Computed values

According to Stillinger-Weber (force field), tetragonal ordered Cd0.75Zn0.25Te [I-42m] (remark: without LO-TO splitting) has a highest optical phonon frequency at Γ of 252 cm-1.

At the HSE level, TiNiP [P63/mmc] shows a computed energy gap of 0.00 eV.

At the HSE12s level, tetragonal Lu3ScZn2In2 [I4mm] shows a mean atomic volume of 22.8 A^3/atom.

At the HISS level, cubic HfAg3S4 [P-43m] shows a lowest Γ-point phonon frequency excluding acoustic modes (imaginary reported as negative) of 36.02 cm-1.

At the r²SCAN level, trigonal GaAl2N3 [P-3m1] (at 8 GPa) shows a mean atomic volume of 8.4 A^3/atom.

At the GGA-PBEsol level, monoclinic InGaAl4N6 [Cm] shows a formation energy per atom of -1.03 eV/atom.

At the r²SCAN level, hexagonal LaIrSb [P6_3/mmc] shows a mean atomic volume of 25.1 A^3/atom.

According to PET-OMAD-S (machine-learned potential), hexagonal MoN2 [P6_3/mmc] has a mean atomic volume of 9.3 A^3/atom.

At the HSE level, half-Heusler HfPtGe [F-43m] shows a bulk modulus B of 166 GPa.

According to SCAN, Ti2SiPTe2 [P-4m2] (on the lattice of Hf2SiPTe2) has an electronic DOS in a window of about ±0.2 eV centered on the Fermi energy of 0.315 states/eV per atom.

At the PET-OMat-S (machine-learned potential) level, orthorhombic ordered Sr0.5Ca0.5NbB4 [Immm] shows a formation energy per atom of -0.44 eV/atom.

At the PET-OMAD-S (machine-learned potential) level, orthorhombic Pb3ZnSTe3 [Amm2] shows a bulk modulus B of 34 GPa.

At the LDA level, tetragonal V4GaGe [P4/mmm] shows a lowest Γ-point phonon frequency excluding acoustic modes (imaginary reported as negative) of 138.6 cm-1.

At the GGA-PBEsol level, tetragonal Na2HgSiTe4 [I-42m] shows a lowest Γ-point phonon frequency excluding acoustic modes (imaginary reported as negative) of 23.09 cm-1.

At the r2SCAN-L level, triclinic ordered AgAl0.5Ga0.5S0.5Se1.5 [P1] shows a CBM effective mass of 0.16 m₀.

At the r²SCAN level, tetragonal Ca3PN3 [P4/mmm] shows a mean atomic volume of 15.3 A^3/atom.

At the rMS-RPBEl level, orthorhombic Ga4N3As [Pmm2] shows an electronic DOS in a window of about ±0.2 eV centered on the Fermi energy of 0.074 states/eV per atom.

According to r2SCAN+D3(BJ)-ATM, trigonal Y2CF2 [P-3m1] has a formation energy per atom of -2.76 eV/atom.

According to HSE, wurtzite AlSb has a computed energy gap of 1.60 eV. In experiments on AlSb (F-43m), the band gap is 1.6 eV (300 K).

At the LDA level, monoclinic Al3PAsSb [Cm] (+6.75% shear strain between [010] and [001]) shows a computed lowest direct bandgap of 0.557 eV.

According to PET-OMAD-S (machine-learned potential), tetragonal TaZnGa2 [P4/mmm] has a mean atomic volume of 15.1 A^3/atom.

At the GGA-PBEsol level, tetragonal Sr3AsClBr2 [P4/mmm] (remark: without LO-TO splitting) shows a highest optical phonon frequency at Γ of 166 cm-1.

At the MS-B86bl level, cubic LaYCu2 [Fm-3m] (remark: doubtful: it includes the strain energy of another functional's geometry) shows a formation energy per atom of -0.17 eV/atom.

At the MS-PBEl level, tetragonal TiAuAl2 [P4/mmm] shows a computed energy gap of 0.00 eV.

At the r²SCAN level, orthorhombic Ba2Cd2In [Immm] shows a crystallographic density D_x of 5.865 g/cm³, a cell length a of 5.051 angstrom and an avg. NN distance at the Cd site (10 neighbors) of 3.429 angstrom.

According to HSE, La2AgF8 [C2/m] has a computed energy gap of 0.00 eV.

At the rev-vdW-DF2 level, KGaSnS4 [I-4] shows a lowest Γ-point phonon frequency excluding acoustic modes (imaginary reported as negative) of 67.00 cm-1.

At the PET-OMAD-S (machine-learned potential) level, cubic TiNbVW [F-43m] (+1.5% biaxial strain in the (001) plane) shows a mean atomic volume of 15.7 A^3/atom.

According to HSE, hexagonal BaPtZn [P6_3/mmc] (+2% uniaxial strain along [11-20]) has an electronic DOS in a window of about ±0.2 eV centered on the Fermi energy of 0.360 states/eV per atom, a strain energy E_s of 2.076 meV atom⁻¹ and a stress along the uniaxial loading direction (positive for tension) of 1.289 GPa.

At the r²SCAN level, CdMg3Te4 [Pmm2] shows a lowest Γ-point phonon frequency excluding acoustic modes (imaginary reported as negative) of 38.26 cm-1.

According to GGA-PBEsol, tetragonal BaLaTe2 [P4/mmm] has a lowest Γ-point phonon frequency excluding acoustic modes (imaginary reported as negative) of 47.78 cm-1, a ρ_ab (phonon-limited, 300 K) of 27.31 μΩ·cm, a phonon-limited resistivity along the c axis at 300 K of 25.20 μΩ·cm, an electron-phonon interaction constant lambda of 0.232 and an electron mean free path λ (300 K) of 9.600 nm.

At the MEAM (force field) level, L12 FePd3 [Pm-3m] shows a mean atomic volume of 14.2 A^3/atom.